At the DFT-HSE06 level, a neutral vacant Hf site in a sheet of HfSSe (cell size N<sub>atoms</sub> = 36) shows an electron affinity of 6.34 eV.
According to HSE06@PBE, Na<sub>2</sub>TaNbO<sub>6</sub> in R3 has a computed band gap of 6.22 eV.